PBE gives the (110) tetragonal LaC$_{2}$ surface (5.6 Å film) a surface formation energy of 0.56 J/m².
SevenNet-0 (machine-learned potential) gives the (100) tetragonal TiCoNiSi$_{6}$ surface (space group I4mm) (3.6 Å film) a surface formation energy of 1.15 J/m².
PBE predicts that the (110) rock-salt ScN surface (11.2 Å film) has a surface formation energy of 2.72 J/m².
EAM (force field) predicts that the (0001) rhombohedral Fe$_{3}$Ni$_{2}$ surface (space group R$\bar{3}$m) (4.1 Å film) has a surface formation energy of 1.97 J/m².
PBE gives the (010) orthorhombic TiTaAl$_{4}$ surface (space group Amm2) (5.9 Å film) a surface formation energy of 1.79 J/m².
PBE+D4 predicts that the (11$\bar{2}$0) trigonal GaAl$_{3}$N$_{4}$ surface (space group P3m1) (4.7 Å film) (remark: doubtful: it includes the strain energy of another functional's geometry) has a surface formation energy of 2.64 J/m².
PBEsol+D3(BJ) gives the (100) tetragonal Ga$_{3}$As$_{2}$Bi surface (space group I$\bar{4}$m2) (4.2 Å film) (remark: doubtful: it includes the strain energy of another functional's geometry) a surface formation energy of 0.70 J/m².
PET-OMAD-S (machine-learned potential) gives the (010) orthorhombic HfTiN$_{2}$ surface (space group Pmmn) (8.7 Å film) a surface formation energy of 1.36 J/m².